SiBr₃N(CH₃)₂ adsorbate on NbSi₂(101̄2), Si-terminated was studied in RPBE//rev-vdW-DF2 (remark: the same calculation in rev-vdW-DF2 missed its lab check), where its adsorption energy (negative if bound) equals 0.56 eV and its formation energy (against CH4(g), NH3(g), SiH4(g), HBr(g) and H2(g)) equals 0.48 eV.
HfCl₄ on bare t-W₂N(001) (β-Mo₂N structure type) (associative (non-dissociative) adsorption at 0.68 nm⁻²) was studied in r2SCAN+rVV10 (remark: this method missed its lab check; the surface is metastable, as it has a lower form), where its adsorption energy (negative if bound) equals -4.74 eV.
Within r2SCAN+rVV10, acetylacetone (enol) adsorbed on amorphous SiO2 with 2.1 OSiMe3 and 2.1 OH per nm² (coverage 0.69 per nm², intact) (remark: not checked against measurements; one small patch, and a learned potential made the glass; the surface is metastable, as it has a lower form; at best metastable, as a reacted form is lower in r2SCAN+rVV10) is found to have an adsorption energy (negative if bound) of -0.74 eV.
Within HSE06-D3//r2SCAN+rVV10, adsorbed Cr(CO)₆ on unpassivated Ge(100) with a p(2×2) buckled-dimer reconstruction (associative (non-dissociative) adsorption at 0.78 nm⁻²) (remark: the same calculation in r2SCAN+rVV10 missed its lab check) is found to have an adsorption energy (negative if bound) of -0.64 eV.